Compound; Symmetry; System; Functional; Remark; Result
amorphous In-Ga-Zn oxide (In:Ga:Zn = 1:3:6); -; "Ga atom (bonded to 4 O; to 5 O without the defect; 2.27 Å from the defect) at an O vacancy (charge +2; the missing O was bonded to 1 Ga and 3 Zn; nearest metals Zn at 2.1 Å, Ga at 2.3 Å, Zn at 2.5 Å, Zn at 2.6 Å and Zn at 3.1 Å)"; LAK on r²SCAN geometries; "such values missed their lab check; a learned potential made the glass; includes a lasting rearrangement of the glass"; NQCC C_Q for Ga-71 13.1 MHz
V_O in amorphous In-Zn-O (In:Zn = 1:2 at. ratio); -; -; DD-PBE0; "a learned potential made the glass; may be too deep; leaves out levels buried in the valence band; some of its traps are shallow in r2SCAN, and may ionise in a larger cell"; site-to-site standard deviation of the filled Kohn-Sham defect level, q = 0 0.39 eV
the gas-phase dissociation CuCp(OH2) → CuCp + H2O; -; -; B2GP-PLYP-D3(BJ)//ωB97X-D3(BJ); not checked against measurements; bond strength (BDE, 0 K) 0.87 eV
Ru(0001) (clean surface); -; "reaction Ru(EtCp)2 → C14H17Ru* + H* (by C-H scission; Ru(EtCp)2 = bis(ethylcyclopentadienyl)ruthenium) at a full inhibitor layer of chlorotrimethylsilane (bound by SiMe3Cl → SiC3H8Cl* + ½ H2; 1.9 per nm²), 1.57 nm² surface unit cell, gas-phase pressure of 10 Pa"; transition-state theory on optB88-vdW//r²SCAN+rVV10; "not checked against measurements; an unconfirmed saddle; assumes that the H is carried off; other bonds change too; the inhibitors move aside, over an unknown barrier; with estimated vibrations"; "log₁₀ of the net reaction rate per surface site (s⁻¹) at 150 °C, side reactions ignored 4.2; log₁₀ of the net reaction rate per surface site (s⁻¹) at 250 °C, side reactions ignored 4.1; log₁₀ of the net reaction rate per surface site (s⁻¹) at 350 °C, side reactions ignored 4.1"
clean Si(001)-2×1, strained by −1.5% in its plane; -; reaction SiH3CH3(g) → SiH2CH3* + H* (dissociative adsorption) at the two atoms of one dimer (bare Si and bare Si), 2.29 nm² cell; rev-vdW-DF2//r²SCAN+rVV10; not checked against measurements; "adsorption energy before reaction, E(adsorbed) − E(separated) -0.52 eV; energy of reaction, from isolated reactants to product -2.10 eV"
TiO2 in the rutile structure with Ti partially replaced by Al and Ta (1 and 1, respectively, in 8 formula units); -; Cm symmetry, lowest in energy of the configurations tested, zero-stress cell, axes as in ideal rutile (a ≤ b), single domain at constant strain and 0 K; DFT-PBEsol; "the same calculation in r2SCAN+rVV10 missed its lab check; the cell is polar, so this may be a frozen ferroelectric's response; undoped rutile TiO2 comes out much too soft"; "secant permittivity along b between ±1 MV/cm 123; electric-field-induced polarisation at 1 MV/cm along the stiffer of +b and −b 10.69 μC/cm2; energy stored per unit volume in a 1 MV/cm field along the stiffer of the ±b directions 5.22 J/cm³; P(1 MV/cm) − P(0) along the softer sense of b 10.95 μC/cm2; charged energy density for a b-axis field of 1 MV/cm with the dielectrically softer polarity 5.49 J/cm³"
wurtzite AlN co-doped with Mg (8.33% of cation sites) and Hf (8.33% of cation sites); -; (0001) epitaxial film, -1% biaxial strain, alloy modeled by one Al40Mg4Hf4N48 SQS; r²SCAN+rVV10; -; "Q_Bader(Al), mean 2.50 e; Q_Bader(Mg), mean 1.69 e; Q_Bader(Hf), mean 2.32 e; Q_Bader(N), mean -2.42 e"
the aqueous cleavage of the In-N bond of In(OH)F(H2O)-NHIn(OH)2(H2O) (a cluster model of InN) by HCl; -; 3 further explicit waters, etchant at 1 mol/L, its parts already together, a path on which the metal first binds the new group; r²SCAN-D4/SMD//B3LYP-D4; "this method missed its lab check; includes the metal's uptake of water; the metal may hold too few waters; forms with a further bridge, which can be much lower, were left out"; "G_rel of the reactant complex (RC) at 25 °C, with the infinitely separated reactants set to zero -84.0 kJ mol⁻¹; G_rel of the 1st TS (forming In–Cl bond, 25 °C, zero at separated reactants) -49.9 kJ mol⁻¹; Gibbs free energy of the intermediate (bond intact, new non-water ligand on the metal) relative to the separated reactants at 25 °C -102.0 kJ mol⁻¹; ΔG‡(TS2) with respect to the separated reactants for In–N bond scission at 25 °C -33.5 kJ mol⁻¹; relative Gibbs energy of the post-reaction complex (25 °C, separated reactants as zero) -88.3 kJ mol⁻¹"
W(110) (clean surface); -; "reaction HfCp(NMe2)3 → C11H22HfN3* + H* (by C-H scission; HfCp(NMe2)3 = (cyclopentadienyl)tris(dimethylamido)hafnium) at a full inhibitor layer of 1,3-dimethylimidazol-2-ylidene (bound by IMe → C5H7N2* + ½ H2; 3.4 per nm²), lateral cell area: 1.48 nm²"; r²SCAN+rVV10; an unconfirmed saddle; "d(C–H) of the reacting pair at the TS 1.69 Å; d(H–W) of the reacting pair at the TS 1.86 Å; d(C–W) of the reacting pair at the TS 2.65 Å"
amorphous In-Ga-Zn oxide (In:Ga:Zn = 5:1:3); -; "In atom (bonded to 5 O; 4.00 Å from the defect) at an O vacancy holding one H (charge +1; as H on metal; the missing O was bonded to 2 In and 2 Zn; nearest metals Zn at 1.7 Å, In at 2.5 Å, In at 2.7 Å, Zn at 2.8 Å and Ga at 3.1 Å)"; LAK on r²SCAN geometries; "such values missed their lab check, which had only other elements; a learned potential made the glass; includes a lasting rearrangement of the glass"; ¹¹⁵In quadrupole coupling C_Q (eQV_zz/h) 118 MHz
the (301)[010] symmetric tilt grain boundary in β-Sn; -; -; DFT-r2SCAN; "not checked against measurements; r2SCAN puts another bulk phase lower; may depend on the cell's size"; separation work with plain, relaxed crystal surfaces as the final state 0.88 J/m2
HfO2:Al (Pca2₁, 6.25% cation-site substitution, 1.56% of O sites vacant for charge balance); -; biaxially strained (0%) (111) film, one Hf30Al2O63 special quasi-random supercell, monodomain state, direction 1 the long axis and direction 3 the polar axis, with P measured from fluorite; DFT (LDA); not checked against measurements; "elastic constant C11 374 GPa; elastic constant C22 407 GPa; elastic constant C33 412 GPa; elastic constant C23 142 GPa; elastic constant C13 124 GPa; elastic constant C12 153 GPa"
missing Si atom near the interface of SiO2 on the polar faces of 4H-SiC; -; 6.4 Å into the 4H-SiC from interface 2, the C face, (000-1), of 4H-SiC against SiO2, at a site bonded to 4 C, Fermi level at the VBM of 4H-SiC, against Si; DFT-r2SCAN; "one site in one model; not checked against measurements"; "E_form(q = -1) 8.60 eV; E_form(q = -2) 10.60 eV; E_form(q = -3) 12.95 eV; E_form(q = -4) 15.77 eV"
gaseous NbCl5; -; -; PBE0-D3(BJ); -; "shortest Nb-Cl bond in the coordination sphere of the central atom 2.263 Å; longest Nb–Cl coordination distance at the Nb center 2.312 Å; intrinsic atomic orbital partial charge on the central niobium 1.28 e; central-atom Nb charge from Bader charge analysis 2.43 e"
anatase TiO2 with 1 Y for Ti and 1 Ta for Ti in 8 formula units; -; lowest arrangement found, stress-free, space group P1, the ideal anatase cell's axes a ≤ b; DFT-PBEsol; the same calculation in PBEsol on the r2SCAN+rVV10 structure missed its lab check; "ion-clamped dielectric constant in the a direction 6.12; ε^∞_bb 5.93; high-frequency dielectric constant along c 5.45"
dissociation of adsorbed NO into adsorbed N and O on Si-terminated Mo3Si(110); -; -; rev-vdW-DF2; not checked against measurements; energy of reaction with all species adsorbed separately -2.05 eV
a-InGaZnO4 cooled at a rate of 3 × 10¹² K/s; -; Ga atom (bonded to 5 O at 1.83 to 2.23 Å), quenched sample no. 7, free of defects; DFT-r2SCAN; "such values missed their lab check; a learned potential made the glass"; "NQCC C_Q for Ga-71 -22.9 MHz; electric-field-gradient (EFG) asymmetry η 0.61"
scission of surface-bound HCl into adsorbed Cl and H on the Si-terminated (011) plane of PtSi (Miller indices referred to axes with b < a < c); -; -; RPBE//rev-vdW-DF2; not checked against measurements; energy of reaction with all species adsorbed separately -1.93 eV
Al-terminated CsCl-type NiAl(100) with 3.8 O atoms per nm², deposited at random and annealed; -; averaged over 2 independent structures, in-plane cell area 131 Å²; r²SCAN + Boltzmann transport; this method missed its lab check on pure metals; "complement of the specularity parameter, 1 - p (0 for specular scattering) 0.780; one surface's contribution to (ρ − ρ0)d in a thick film 8.87 μΩ cm nm"
aqueous conversion of [Zr(H2PO4)(OH)(H2O)6]²⁺ (dodecahedral, singlet, ligand bound by 1 phosphoryl O, protonated at phosphoryl O ×2) to [Zr(H2PO4)(OH)(H2O)5]²⁺ (pentagonal bipyramidal, singlet, ligand bound by 1 phosphoryl O, protonated at phosphoryl O ×2); -; "balanced by liquid water; ligand, in any protonation state: phosphate"; PBE0-D3(BJ)/SMD//B3LYP-D4 with no outer waters; not checked against measurements; standard ΔG at 25 °C -3.7 kJ mol⁻¹
monoclinic HfO2; P21/c; Ag on Hf's site, in its lowest form at each charge; DFT-HSE06; not checked against measurements; "lowest principal elastic dipole moment at charge -1 and EF = Ev (positive sign: defect expands the lattice) 0.3 eV; median eigenvalue of Pij for q = -1 and EF = Ev (positive = lattice expansion) 5.6 eV; largest eigenvalue of the defect force-dipole tensor at charge -1, with the Fermi level at the valence band edge (positive when the defect expands the lattice) 11.3 eV"
an isolated pair of neutral Sc and Sn atoms; -; lowest electronic state found, relative to the separate atoms; scalar-relativistic MP2; not checked against measurements; "potential energy of interaction with the atoms 0.7 Å apart 597.6 eV; potential energy of interaction with the atoms 0.8 Å apart 367.7 eV; potential energy of interaction with the atoms 0.9 Å apart 238.0 eV; potential energy of interaction with the atoms 1 Å apart 159.6 eV; potential energy of interaction with the atoms 1.1 Å apart 108.7 eV; potential energy of interaction with the atoms 1.2 Å apart 73.87 eV"
gas-phase reaction SiF(CH3)3 → Si(CH2)(CH3)2 + HF; -; -; transition-state theory on ωB97M-V//PBE0-D3(BJ) with Lindemann falloff; "this method missed its lab check on main-group rates; the saddle lies below the separated products"; log10 of the rate constant in s⁻¹ at 300 °C in 100 Pa of N2 -17.1
amorphous phase of In-Ga-Zn-O with 3:2:1 cation stoichiometry; -; "O atom (bonded to 3 In; 2.92 Å from the defect) at interstitial H (charge -1; as H on metal; nearest metals Ga at 1.6 Å, In at 2.5 Å, In at 2.7 Å, Ga at 3.2 Å and Ga at 3.3 Å)"; HSE06 on r²SCAN geometries; "such values missed their lab check; a learned potential made the glass; usually not the lowest form at this charge; includes a lasting rearrangement of the glass"; ¹⁷O C_Q 6.40 MHz